pristine W(110), reaction SiH(NMe2)3 → Si(NMe2)3* + H* (SiH(NMe2)3 = tris(dimethylamino)silane) at a full inhibitor layer of (dimethylamino)trimethylsilane (bound by SiMe3(NMe2) → SiC5H14N* + ½ H2; 2.0 per nm²), less one molecule per cell,, slab cell with a surface area of 1.48 nm² / r2SCAN+rVV10 (remark: not checked against measurements) / reaction energy (from the separated reactants to the adsorbed products) -3.17 eV
fluorinated α-Al2O3(0001), with 15.3 F per nm², ligand transfer F* + AlCl(CH3)2 → Cl* + AlF(CH3)2, which hands Cl to a top Al atom (originally bonded to 3 O and 3 F), 1.37 nm² cell / r2SCAN+rVV10 (remark: not checked against measurements; a surface atom is also pulled from its site; the product has a lower form) / reaction energy (from the separated reactants to the separated products) 2.65 eV / desorption energy of the gaseous product 1.93 eV
reaction Ru(tmm)(CO)2* → Ru(CO)2* + tmm* on Al-terminated RuAl(100), tmm: trimethylenemethane / r2SCAN+rVV10//rev-vdW-DF2 (remark: this method puts whole depositions too far uphill; a bond is so stretched that an adsorbate may be little more than its pieces) / reaction energy (each species adsorbed separately) -0.16 eV
reaction between adsorbed RhCl₃ and one hydrogen adatom giving surface-bound RhCl₂ and HCl on the Si-terminated (011) face of MnP-structured RhSi (axes chosen so that b < a < c) / optB88-vdW//rev-vdW-DF2 (remark: this method puts whole depositions too far uphill) / reaction energy (each species adsorbed separately) 0.56 eV
reaction Mo((CH3)3CN)2(CH3)Cl* + H* → Mo((CH3)3CN)2Cl* + CH4* on Mo(110) / optB88-vdW//rev-vdW-DF2 (remark: this method puts whole depositions too far uphill; a ligand is bound by another atom than usual) / reaction energy (each species adsorbed separately) 0.35 eV
the reaction Ru(CH3NC(CH3)NCH2)(Me-amd)(CO)2* → Ru(Me-amd)(CO)2* + CH3NC(CH3)NCH2* on Ru(10-11), Me-amd: N,N'-dimethylacetamidinate / optB88-vdW//rev-vdW-DF2 (remark: this method puts whole depositions too far uphill) / reaction energy (each species adsorbed separately) -0.95 eV
a-HfO2 slab with 6.7 surface OH per nm², reaction O-H* + HfCl4 → O-HfCl3* + HCl at a full inhibitor layer of butylphosphonic acid (bound by BuPO3H2 + OH* → PC4H10O3* + H2O; 3.3 per nm²), slab cell with a surface area of 1.19 nm² / HSE06-D3(BJ)//r2SCAN+rVV10 (remark: not checked against measurements; one patch of a glass that a learned potential made) / reaction energy (from the separated reactants to the adsorbed products) -0.62 eV / reaction energy (from the separated reactants to the separated products) -0.86 eV
(0001) surface of β-Si3N4 bearing 6.0 Si-H bonds and 6.0 NH groups per square nanometer, reaction Si-H* + HfCl4 → Si-Cl* + HfHCl3, slab cell with a surface area of 1.50 nm² / rev-vdW-DF2//r2SCAN+rVV10 (remark: not checked against measurements) / reaction energy (from the separated reactants to the adsorbed products) 0.42 eV / reaction energy (from the separated reactants to the separated products) 1.03 eV / desorption energy of the gaseous product 0.61 eV
the reaction MoO2(NH2)Br* → MoO2(NH2)* + Br* on Mo/N-terminated β-Mo2N(001) / rev-vdW-DF2 (remark: this method puts whole depositions too far uphill) / reaction energy (each species adsorbed separately) 0.21 eV
reaction TiCpCl* → Ti(Cp)* + Cl* on Si-terminated TiSi(210) (axes b < c < a) / RPBE//rev-vdW-DF2 (remark: this method puts whole depositions too far uphill) / reaction energy (each species adsorbed separately) 0.79 eV
AlN(0001), with three F for every four top Al atoms, etch step *AlF2 + HCl(g) → *AlF2-Cl + H (on 1 N) (HCl splitting its H-Cl bond), A = 1.00 nm² per surface cell / RPBE//r2SCAN+rVV10 (remark: not checked against measurements; other bonds change too; the polar slab has an unscreened field; the product isn't quite the equation's) / reaction energy (from the separated reactants to the product) 0.13 eV
native oxide of molybdenum, modeled as amorphous MoO3 with 4.1 OH per nm², reaction Si(nPr)(OMe)3 → Si(nPr)(OMe)2* + OMe* (Si(nPr)(OMe)3 = trimethoxy(propyl)silane), slab cell with a surface area of 1.46 nm² / HSE06-D3(BJ)//r2SCAN+rVV10 (remark: not checked against measurements; one patch of a glass that a learned potential made) / reaction energy (from the separated reactants to the adsorbed products) -1.39 eV
Si(001)-(2×1), bare except at the reaction site, reaction SiH2* → SiH* + H* (decomposition of an adsorbed fragment; the group's H moves to a surface Si atom that is bonded to its site) bridging neighbouring atoms of two dimers in one row (Si and Ge), lateral cell area of 2.36 nm² / r2SCAN+rVV10 (remark: not checked against measurements) / reaction energy (to the product, at the best site found) -0.45 eV
otherwise H-covered 4H-SiC(11-20), reaction H(g) + SiH3* → SiH2* + H2(g) (abstraction by a radical) at a surface Si atom, a neighbouring C bears H, 1.07 nm² cell / ωB97M-V//r2SCAN+rVV10 (remark: not checked against measurements) / reaction energy (from the separated reactants to the separated products) -0.69 eV
the reaction CHCHCCH* + O* → CHCCHC* + OH* on Ir(211) / optB88-vdW//rev-vdW-DF2 (remark: not checked against measurements) / reaction energy (each species adsorbed separately) 0.29 eV
a-SiO2 slab with 4.1 surface OH per nm², reaction O-H* + HfCp(NMe2)3 → O-Hf(C5H5)(NMe2)2* + HNMe2 (HfCp(NMe2)3 = (cyclopentadienyl)tris(dimethylamido)hafnium) at a full inhibitor layer of butanoic acid (bound by nPrCOOH + OH* → C4H7O2* + H2O; 3.4 per nm²), less one molecule per cell,, slab cell with a surface area of 1.45 nm² / rev-vdW-DF2//r2SCAN+rVV10 (remark: not checked against measurements; one patch of a glass that a learned potential made; the slab has a lower form) / reaction energy (from the separated reactants to the adsorbed products) -1.89 eV
CH3CH(O)CHN(CH2)CH2(a) → CH3CHCHN(CH2)CH2(a) + O(a) on the Si-terminated (111) face of NiSi2 / RPBE//rev-vdW-DF2 (remark: not checked against measurements) / reaction energy (each species adsorbed separately) 0.03 eV
CNH2* → NH2* + C* step on the tetragonal WSi2(112) surface with Si termination / r2SCAN+rVV10//rev-vdW-DF2 (remark: not checked against measurements; the surface itself rearranges) / reaction energy (each species adsorbed separately) -0.57 eV
reaction TiI4* + SiI3* → TiI3* + SiI4* on Si-terminated C49-TiSi2(021) (axes a < c < b) / optB88-vdW//rev-vdW-DF2 (remark: this method puts whole depositions too far uphill; the surface itself rearranges; an adsorbate has partly split) / reaction energy (each species adsorbed separately) 1.12 eV
reaction Rh(cod)* + O* → Rh* + cyclo[CH(O)CH2CH2CHCHCH2CH2CH]* on Rh(111), cod: 1,5-cyclooctadiene / rev-vdW-DF2 (remark: this method puts whole depositions too far uphill) / reaction energy (each species adsorbed separately) 1.52 eV
the reaction TaNCl4* → TaCl4* + N* on N-terminated ε-TaN(10-11) / rev-vdW-DF2 (remark: this method puts whole depositions too far uphill) / reaction energy (each species adsorbed separately) -0.96 eV
conversion of the ring species cyclo[CH2CH2CH2CHCH]* to cyclo[CH2CH2CHCHCH]* with release of H* onto Cu(111) / r2SCAN+rVV10//rev-vdW-DF2 (remark: not checked against measurements) / reaction energy (each species adsorbed separately) 0.49 eV
Cl-covered Si(001)-2×1, strained by +3.0% in its plane, reaction Sn (second layer) + Si (top layer) → Sn (top layer) + Si (second layer) (direct exchange between the top two layers; the two bonded atoms swap places directly, with no adatom or vacancy to help), 2.51 nm² cell / r2SCAN+rVV10 (remark: not checked against measurements) / reaction energy 0.10 eV
SiH4* dissociation into SiH3* and H* on the Si-terminated (112) surface of tetragonal MoSi2 with 12.1 preadsorbed O atoms per nm², lateral cell area: 1.24 nm² / optB88-vdW//rev-vdW-DF2 (remark: not checked against measurements; the surface itself rearranges; the layer has a lower arrangement that the search missed; may include a further rebuilding of the surface) / reaction energy (each species adsorbed separately) 0.23 eV